{"compound": "tetragonal TiPtHg", "space_group": "P4/nmm", "method": "PBEsol", "C33 [GPa]": 131.3, "C44 [GPa]": 47.39, "νH": 0.367, "vL (polycrystal) [km s⁻¹]": 3.547, "shear sound speed (polycrystalline) [km s⁻¹]": 1.625, "elastic-constant Debye temperature TD [K]": 210.9}